Simulation summary

r²SCAN predicts that AlWO4 (Immm) (temperature: 300) has a κph ∥ c (300 K, BTE, r2SCAN) of 31.45 W/(m K).